{"compound": "Ga dangling bond with N_3 back-bonding and an added S, near the SiO₂/GaN interface on the polar faces", "system": "0.7 Å into the GaN from interface 1, the Ga face, (0001), of GaN against SiO2", "method": "TASK", "remark": "one site in one model; a metastable level in HSE06; a lower structure may be missing; the passivant doesn't stay bonded at the defect; the defect moves or rebonds away from this site; its rebonding leaves an atom further out short of a bond; its depth differs with its charge; the same calculation in HSE06 missed its lab check", "+5/+4 trap level above the GaN valence band edge [eV]": 1.57}
{"compound": "O on N's site with added H near the interface of Si3N4 on the polar faces of GaN", "system": "6.0 Å into the GaN from interface 2, the N face, (000-1), of GaN against Si3N4", "method": "HISS", "remark": "one site in one model; one charge is only metastable; the same calculation in HSE06 missed its lab check", "+2/+1 trap level above the GaN valence band edge [eV]": 4.51}
{"compound": "Ga vacancy-3H complex in the near-interface region of Al₂SiO₅ on GaN(0001)", "system": "3.5 Å into the GaN from interface 1, the Ga face, (0001), of GaN against Al2SiO5", "method": "r2SCAN", "remark": "one site in one model; includes a wider rearrangement of the stack; an unsure charge correction; its depth differs with its charge; the same calculation in HSE06 missed its lab check", "+6/+5 trap level above the GaN valence band edge [eV]": 0.30, "+5/0 trap level above the GaN valence band edge [eV]": 0.34}
{"compound": "missing O atom near the interface of an Al₂O₃ film on GaN(0001)", "system": "4.8 Å into the amorphous Al2O3 from interface 1, the Ga face, (0001), of GaN against Al2O3", "method": "HSE06", "remark": "one site in one model; a metastable level; this method missed its lab check", "+1/0 trap level above the GaN valence band edge [eV]": 1.58}